Calculated properties

## YMn3Pd12 (space group P4/mmm)
r2SCAN meta-GGA results
C11: 194 GPa
C12: 131 GPa
C13: 135 GPa
C33: 192 GPa
C44: 78.7 GPa
C66: 75.2 GPa